DFT results

We ran r²SCAN+rVV10 and r²SCAN on Ag2GeTe2S [Cmc2_1] and found that its C44 is 9.5 GPa, its C55 is 14.3 GPa and its C66 is 11.7 GPa. When sodium hexafluoroplatinate(IV) [P321] is calculated with r²SCAN, the C11 is 54.0 GPa, the C12 is 28.2 GPa, the C13 is 29.2 GPa, the C33 is 35.6 GPa, the C44 is 16.4 GPa and the C14 is -0.3 GPa. When Na2Ca3Ta2O9 [R32] is calculated with r²SCAN, the C11 is 115 GPa, the C12 is 25.4 GPa, the C13 is 42.9 GPa, the C33 is 262 GPa, the C44 is 37.6 GPa and the C14 is -5.4 GPa. We ran r²SCAN on Al2CO [Pna21] and found that its C11 is 321 GPa, its C12 is 100 GPa, its C13 is 110 GPa, its C22 is 312 GPa, its C23 is 81.5 GPa and its C33 is 277 GPa. When Cu6ZrWS8 [F-43m] is calculated with r²SCAN, the C11 is 98.8 GPa, the C12 is 14.7 GPa and the C44 is 19.9 GPa. When lithium thioantimonate(III) [Pna2_1] is calculated with r²SCAN, the C11 is 38.9 GPa, the C12 is 14.5 GPa, the C13 is 16.1 GPa, the C22 is 74.5 GPa, the C23 is 19.1 GPa and the C33 is 55.5 GPa. When Al2SbAs [P-4m2] is calculated with r²SCAN+rVV10 and r²SCAN, the C11 is 123 GPa, the C12 is 25.9 GPa, the C13 is 48.7 GPa, the C33 is 101 GPa, the C44 is 47.7 GPa and the C66 is 25.8 GPa. When barium manganese tetrafluoride [Cmc2_1] is calculated with PBEsol+U, the C44 is 21.2 GPa, the C55 is 34.2 GPa and the C66 is 21.0 GPa.